Computed values

amorphous InGaZnO4 generated with a cooling rate of 3 K/ps, Zn atom (neighbours O at 1.94, 2.00, 2.04 and 2.14 Å; H at 1.66 Å; nearest metal Ga at 2.80 Å; 1.66 Å from the defect) at interstitial H (charge 0; as H on metal; nearest metals Zn at 1.7 Å, Ga at 2.2 Å, Ga at 2.7 Å, In at 2.9 Å and Zn at 3.2 Å) by HSE06 on r²SCAN geometries (remark: a learned potential made the glass; the isotropic part lacks core polarization; this form is never the stable one in HSE06) -> ⁶⁷Zn isotropic hyperfine parameter A_iso -39.4 MHz, principal ⁶⁷Zn HFCC (smallest in magnitude) -17.3 MHz, principal value of A(⁶⁷Zn) with the second-largest magnitude -42.0 MHz, principal ⁶⁷Zn hyperfine coupling constant of largest magnitude -59.1 MHz